Simulation summary

formula & space group & case & functional & result \\
\hline
HfWO5 & No. 9 & - & CHGNet 0.3.0+D3(BJ) (machine-learned potential) & volume 12.5 Å³/atom \\
LiBiCl4 & No. 12 & 2D sheet, 2-layer slab & HSE06@PBE & calculated band gap 3.80 eV \\